{"compound": "Mg2YIr2", "space_group": "I4/mmm", "method": "DFT (r2SCAN)", "volume [Å³/atom]": 19.5}
{"compound": "MgPbYZn2", "space_group": "I-4m2", "method": "hybrid DFT (HSE06)", "volume [Å³/atom]": 21.9}
{"compound": "InN3Sc2", "space_group": "I4/mmm", "system": "biaxially strained by +1.5% in the (001) plane", "method": "hybrid DFT (HSE06)", "computed smallest direct gap [eV]": 1.679}
{"compound": "Al2Fe3Ge", "space_group": "P-3m1", "method": "r2SCAN+SOC", "remark": "doubtful", "net magnetic moment [μB/atom]": 0.17}